Compound; Symmetry; Case; Functional; Remark; Result
bare Rh(111) surface; -; ordered monolayer of the alkyne C10H18 (R-C≡CH → RCC* + ½ H2, R = octyl); rev-vdW-DF2; "not checked against measurements; a small difference, which magnifies errors"; "reaction energy per added molecule (on going from 4.02 to 4.60 per nm², negative if favourable) -2.4 eV; reaction energy per added molecule (on going from 4.60 to 5.36 per nm², negative if favourable) -2.2 eV"
a-Al₂O₃/a-InGaZn₄O₇ stack; -; "O atom (bonded to 1 Ga at 1.89 Å and 3 Zn at 1.91 to 2.08 Å; 2.9 Å from the defect's centre; 3.8 Å into the amorphous InGaZn4O7 from the interface) at an O vacancy (charge 0; 1.0 Å into the amorphous InGaZn4O7 from the interface) in a stack"; r2SCAN ΔSCF on HSE06 geometries; "atoms' shifts narrowly missed their lab check; one small model of the interface; includes a wider rearrangement of the stack; atoms move off their sites"; core-level O 1s binding-energy shift (relative to the same atom without the defect) -0.04 eV
HCOOH(ads) → HCO(ads) + OH(ads) on Ru(101̄5) at a 1,3-cyclohexadiene precoverage of 1.2 nm⁻²; -; 1.69 nm² cell, chd: 1,3-cyclohexadiene; optB88-vdW//rev-vdW-DF2; "the same calculation in rev-vdW-DF2 missed its lab check on clean surfaces' barriers; the clean surface's cell may differ in width"; energy of the transition state less that on the clean surface, both relative to the gas 0.15 eV
a single Sn adatom on Au(111); -; -; transition-state theory on RPBE with r2SCAN+rVV10's prefactor; the same calculation in r2SCAN+rVV10 missed its lab check on barriers; rate per path of hopping in the easiest direction (25 °C) 5.7e+10 s⁻¹
m-ZrO₂(001) with 7.5 bridging OH nm⁻², after Br substitution of 0.9 OH nm⁻²; -; reaction OH(surface) + 1/2 Br2(g) → Br(surface) + 1/2 O2(g) + 1/2 H2(g), simulation cell with a 1.07 nm² cross-section parallel to the surface; RPBE//r2SCAN+rVV10; not checked against measurements; mean reaction energy (from zero up to this coverage) 1.98 eV
Al2O3 on Ga-terminated GaAs(001); -; "Ga atom (bonded to 1 O at 1.86 Å, 1 Cl at 2.22 Å and 2 As at 2.41 to 2.42 Å; bonded to the added Cl; 0.8 Å into the GaAs from the interface) at a Ga dangling bond (backed by two As and one O) with added Cl (charge 0; 0.2 Å into the GaAs from the interface) in a stack"; PBEsol ΔSCF on HSE06 geometries; "atoms' shifts narrowly missed their lab check; one small model of the interface"; "core-level Ga 2p binding-energy shift (relative to the same atom without the defect) 0.40 eV; initial-state part of the Ga 2p shift (relative to the same atom without the defect) 0.35 eV; final-state (screening) part of the Ga 2p shift (relative to the same atom without the defect) 0.05 eV"
copper; Fm3̄m, #225; pair of substitutional nickel (replacing copper) and interstitial hydrogen atoms, 108-site supercell, pair separation 3.14 Å, 3 common host neighbors, H coordinated by 6 Cu; PBEsol on rescaled r2SCAN geometries; not checked against measurements; binding energy (positive if they attract) -0.026 eV
F⁻ attack on a SiH₂(GeH₃)-GeH₃ cluster representing SiGe with Si–Ge bond rupture in aqueous medium; -; 4 additional explicit H₂O, etchant at 1 mol L⁻¹, associative reaction path; ωB97M-V/SMD//B3LYP-D4; this method missed its lab check; electronic energy of the product complex relative to the separated reactants -69.3 kJ/mol
fluorinated (1̄11) facet of m-HfO₂ carrying 18.3 F per square nanometre; -; "reaction Hf* + F* + H2O(g) → Hf(OH)* + HF(g) at a top Hf atom (originally bonded to 6 F; already out on the surface, 6.3 Å from its lattice site), after surface restructuring, in a cell of 1.31 nm²"; r2SCAN+rVV10; "not checked against measurements; the surface has many rebuilt forms, and lower ones may exist; the surface is metastable, as it has a lower form"; reaction energy of the ligand's uptake 0.27 eV
MoI₄(ads) → MoI₃(ads) + I(ads) on Mo₃Si(110) (Si termination, H precoverage 14.8 nm⁻²); -; 1.35 nm² of surface per periodic cell; RPBE//rev-vdW-DF2; the layer rearranges into a higher form than its reference, and a lower one may exist; "energy of the transition state relative to the gas-phase reactant -0.54 eV; energy of the transition state less that on the clean surface, both relative to the gas 1.17 eV"
a bilayer of WSiGeN4 (N-Ge-N-W-N-Si-N from the bottom) on MoSi2N4 sliding from AbBcBbA BcCaCcB to AbBcBbA CaAbAaC stacking; -; sites lettered from the bottom, anions in capitals, strained to a common lattice; r2SCAN+rVV10; not checked against measurements; "lattice constant 2.917 Å; biaxial strain of the MoSi2N4 layer 0.9 %; biaxial strain of the WSiGeN4 (N-Ge-N-W-N-Si-N from the bottom) layer -0.94 %; magnitude of the electrostatic potential step across a lone WSiGeN4 layer on this lattice 0.557 V; change in the electrostatic potential step (vacuum above minus below) -222.1 mV; switchable 2D polarization (half the magnitude of the change in the vertical dipole per area) 0.983 pC/m"
a-SiO₂ terminated by OH at an areal density of 4.1 nm⁻²; -; band of the O-H stretch of OH bonded to Si (2 modes per cell) at the reacting site before the step O-H* + SiMe3(NC4H8) → O-SiMe2(NC4H8)* + CH4, cell covering 1.5 square nanometres; r2SCAN+rVV10; one small patch, and a learned potential made the glass; "mean length of the stretching bonds 0.960 Å; Cartesian force constant between the bond's two atoms (along the bond) 50.7 eV/Å²"
a-In-Ga-O (cation ratio In:Ga = 3:1); -; "O atom (of a hydroxyl; neighbours Ga at 2.05 Å (which has 6 O), In at 2.15 Å (6 O); H at 0.973 Å; 0.97 Å from the defect) at interstitial H (charge +1; as a hydroxyl; nearest metals Ga at 2.2 Å, In at 2.6 Å, In at 3.0 Å, Ga at 3.1 Å and In at 3.2 Å), spectrum broadened by 1 eV, photon energies calibrated using the experimental ZnO peak"; LAK with a full core hole on r2SCAN geometries; "such values missed their lab check; a learned potential made the glass"; "onset of the O K-edge absorption (where the cross-section reaches 0.25 Mb) 533.05 eV; centroid of the O K-edge absorption (over 528 to 548 eV) 539.38 eV; peak energy of the O K-edge absorption (1st of 4 peaks) 535.8 eV; peak energy of the O K-edge absorption (2nd of 4 peaks) 541.7 eV; peak energy of the O K-edge absorption (3rd of 4 peaks) 544.0 eV; peak energy of the O K-edge absorption (4th of 4 peaks) 546.9 eV"
gas-phase ligand exchange MoH2(EtCp)2 + AlH3 → MoH3(EtCp) + AlH2(EtCp); -; -; ωB97M-V//ωB97X-D3(BJ); not checked against measurements; "reaction enthalpy at 298 K 233.8 kJ/mol; Gibbs energy of reaction at 100 °C and 1 bar 200.5 kJ/mol; Gibbs energy of reaction at 200 °C and 1 bar 191.0 kJ/mol; Gibbs energy of reaction at 300 °C and 1 bar 181.4 kJ/mol; Gibbs energy of reaction at 400 °C and 1 bar 171.5 kJ/mol"
outward C diffusion at the RhSi(011) surface (MnP structure, Si termination); -; lattice setting b < a < c, 1.3 × 10¹⁴ C atoms/cm², initial state the most stable site at depth ≤ 2.15 Å, final state the most stable surface site; rev-vdW-DF2 + harmonic transition-state theory; "not checked against measurements; a lower route may have been missed"; "log10 of the rate constant in s⁻¹ (200 °C) 8.1; log10 of the rate constant in s⁻¹ (300 °C) 9.0; log10 of the rate constant in s⁻¹ (400 °C) 9.6"
bare germanium (001) wafer surface, 2×1 reconstructed; -; "reaction SiH3CH3(g) → SiH2CH3* + H* (dissociative adsorption; SiH2CH3 goes to the P atom and H to the Ge atom) at the two atoms of one dimer (bare Ge and bare P), cell cross-section 2.56 nm² parallel to the surface"; transition-state theory on HSE06-D3(BJ)//r2SCAN+rVV10; "r2SCAN+rVV10 missed its lab check on barriers; its electronic state is in doubt"; "log10 of the rate of crossing the barrier in s⁻¹ (from the gas at 1 Torr, per free site, 300 °C) 2.2; log10 of the rate of crossing the barrier in s⁻¹ (from the gas at 1 Torr, per free site, 400 °C) 2.1; log10 of the rate of crossing the barrier in s⁻¹ (from the gas at 1 Torr, per free site, 500 °C) 2.0"
gas-phase dissociation Sc(NHMe)3 → Sc(NHMe)2 + NHMe; -; -; CCSD(T)//ωB97X-D3(BJ); not checked against measurements; bond dissociation energy at 0 K 4.09 eV
4H-SiC; P63mc; Cl on C's site next to Sc on Si's site, 4H polytype, charge -1, spin 1/2, on the hexagonal site of C and the quasi-cubic site of Si, about C1 symmetry, nucleus: C with 4 Si at 1.86 to 1.90 Å, 4.37 Å from the atom with the most spin; hybrid DFT (HSE06); -; "principal ¹³C hyperfine value (smallest in size) 28.2 MHz; principal ¹³C hyperfine value (middle in size) 28.5 MHz; principal ¹³C hyperfine value (largest in size) 31.1 MHz; core-polarization part of the isotropic ¹³C hyperfine coupling -0.04 MHz"
Si₄₀O₄₀N₁₈C₁₀H₁₄ model of amorphous SiOCN with 11 at.% hydrogen; -; reaction Si-O + CH3OH → Si-OCH3 + H-O of one molecule with one Si-O bond, single typical site: bond length 1.6 Å, Si under attack with 3 O and 1 C neighbors, departing O with 2 Si neighbors and a bond angle of 120°; r2SCAN on r2SCAN+rVV10 geometries; "not checked against measurements; the glass is a bond-switching model"; energy of the molecule beside the bond before it reacts (relative to the free gas and the empty glass) -0.45 eV
surface reaction ZrF₄* + AlCl₃* → AlCl₃F* + ZrF₃* on Al-terminated D0_23-ZrAl₃(110); -; -; harmonic transition-state theory on rev-vdW-DF2; this method missed its lab check on barriers; "log10 of the forward rate constant in s⁻¹ (200 °C, per site at unit coverages) 0.2; log10 of the forward rate constant in s⁻¹ (300 °C, per site at unit coverages) 2.4; log10 of the forward rate constant in s⁻¹ (400 °C, per site at unit coverages) 4.1; log10 of the backward rate constant in s⁻¹ (300 °C, per site at unit coverages) 10.2"
substitutional S on the O site near the interface of amorphous HfO₂ on monolayer MoS₂; -; d = 0.9 Å from interface 2 into a-HfO₂, local coordination 3 × Hf; r2SCAN+rVV10; "one site in one model; shallow levels aren't counted; a nearby site is lower; a lower state of another sort isn't counted; includes a wider rearrangement of the stack; a more oxidized form may be more stable"; "stable charge with the Fermi level at the VBM of monolayer MoS2 6 e; stable charge with the Fermi level at the CBM of monolayer MoS2 0.00 e"
V_O carrying 2 extra F atoms near the Si₄O₅N₂/Si(001) heterointerface; -; in the silicon, 0.6 Å away from interface 2; DFT (r2SCAN); "one site in one model; a nearby site is lower; a lower state of another sort isn't counted; not checked against measurements"; "binding energy (positive if bound) relative to 2 free F atoms (charge 0 before and after) 9.44 eV; binding energy (positive if bound) relative to 2 free F atoms (Fermi level at the VBM of Si) 9.44 eV; binding energy (positive if bound) relative to 2 free F atoms (Fermi level at mid-gap of Si) 9.44 eV; binding energy (positive if bound) relative to 2 free F atoms (Fermi level at the CBM of Si) 9.44 eV"
zinc-blende gallium monophosphide; -; point defect P_Ga, total magnetic moment 0 μB for q = 0 and 1 μB for q = -1; DD-r2SCAN; -; "mass-weighted displacement ΔQ between the charge states (0/-1) 2.09 amu^½ Å; largest displacement of an atom between the charge states (0/-1) 0.21 Å"
InP (F-43m) with 6.25% of the In atoms replaced by Pb (1.2×10²¹ cm⁻³); -; without spin-orbit coupling, r2SCAN+rVV10 cell size and shape kept as before doping, periodically spaced neutral dopants; LAK on r2SCAN geometries; "not checked against measurements; its carriers are neither clearly free nor bound"; "magnetic moment per dopant 0.99 μB; magnetic moment on Pb 0.16 μB; magnetic moment on Pb's neighbors 0.47 μB"
wurtzite AlN; P63mc; O on N's site next to Zr on Al's site, charge -1, spin 1/2, about Cs symmetry, nucleus: Al with 4 N at 1.88 to 1.90 Å, 5.32 Å from the atom with the most spin, mean of 2 alike; r2SCAN on HSE06 geometries; the isotropic part lacks core polarization; "isotropic ²⁷Al hyperfine coupling a 16.9 MHz; axial ²⁷Al hyperfine coupling b (A∥ = a + 2b) 1.01 MHz"
cleavage of the Si–O bond by H₃PO₄ in water for the Si(OH)₂F-OSi(OH)₃ cluster model of SiO₂; -; 6 additional explicit H₂O, etchant at 1 mol L⁻¹, associative reaction path; PBE0-D3(BJ)/SMD//B3LYP-D4; "this method missed its lab check; the change with temperature is unreliable"; "log10 of the Eyring rate per bond in s⁻¹ (80 °C, 1 mol/L of etchant) 3.0; log10 of the Eyring rate per bond in s⁻¹ (160 °C, 1 mol/L of etchant) 2.5"
reaction H₂* → 2 H* on Cl-precovered (9.6 nm⁻²), Si-terminated tetragonal WSi₂(112); -; 1.24 nm² of surface per periodic cell; r2SCAN+rVV10//rev-vdW-DF2; "the same calculation in rev-vdW-DF2 missed its lab check on clean surfaces' barriers; the barrier may be far too high, as the path may not begin at the reactant's lowest pose; the saddle has no imaginary mode on a rigid slab; the surface itself rearranges; counts from the reactant's rearranged layer; the search may have missed a lower arrangement of the layer; may include a further rebuilding of the surface; DFT didn't follow the whole path"; energy of the transition state relative to the gas-phase reactant 0.55 eV
the reaction Ta(CH3O)(NH2)* + H* → Ta(NH2)* + CH3OH* on N-terminated ε-TaN(10-11); -; -; rev-vdW-DF2; "the saddle is only one stage's, and another may be higher; DFT didn't follow the whole path"; "Ta-O distance in the transition state (breaking bond) 4.58 Å; O-H distance in the transition state (forming bond) 0.98 Å; magnitude of the transition state's imaginary frequency (rigid slab) 99 cm-1; net Bader charge on the adsorbate in the transition state 0.68 e; zero-point correction to the forward barrier 0.04 eV"
MgZnSe2; P-4m2; Sn on Mg's site, an ordered alloy; DD-RSH-CAM; -; emission width at 300 K (hole capture at charge +1) 0.45 eV
Si-O bond-breaking step in wet etching of low-k OSG (modeled by the Si(OSiH₃)(CH₃)₂-OSiH₃ cluster) by H₃PO₄ plus H₃O⁺ in water; -; 3 extra explicit H2O, [preassociated etchant] = 1 M, associative mechanism; ωB97M-V/C-PCM//B3LYP-D4; this method missed its lab check; "Gibbs energy of the reactant complex relative to the separated reactants (25 °C) 34.0 kJ/mol; Gibbs energy of the first transition state relative to the separated reactants (Si-O forms and H transfer, 25 °C) 90.6 kJ/mol; Gibbs energy of the intermediate relative to the separated reactants (adduct, 25 °C) 76.9 kJ/mol; Gibbs energy of the second transition state relative to the separated reactants (Si-O breaks and H transfer, 25 °C) 78.6 kJ/mol; Gibbs energy of the product complex relative to the separated reactants (25 °C) 41.4 kJ/mol"
the reaction SiH2Cl2* → SiH2Cl* + Cl* on Si-terminated TaSi2(10-12) precovered with 7.9 CH3 per nm²; -; 1.53 nm² cell; r2SCAN+rVV10//rev-vdW-DF2; "the same calculation in rev-vdW-DF2 missed its lab check on clean surfaces' barriers; the surface itself rearranges; the layer has a lower arrangement that the search missed; the layer rearranges into a higher form than its reference, and a lower one may exist; the barrier may be far too high, as the top wasn't joined to the reactant; no saddle, as the path falls straight to the products; further bonds break past the saddle"; energy of the proposed path's top above the separately adsorbed products 3.18 eV
wurtzite GaN containing 33.3 at.% lutetium relative to total cations; -; biaxially strained (+2%) (0001) film, single Ga₃₂Lu₁₆N₄₈ SQS, coherent polarization reversal through the layered hexagonal phase; HSE06 on r2SCAN+rVV10 geometries; not checked against measurements; switching barrier 270.6 meV per formula unit